BaCuP(112̄0) slab [P6₃/mmc, hexagonal], d_slab = 8.5 Å
functional: PW91
conduction band minimum below the vacuum level: 2.03 eV

Ba2AgSi3 [Fddd]
functional: DFT-PBE
formation energy from the elements: -0.45 eV/atom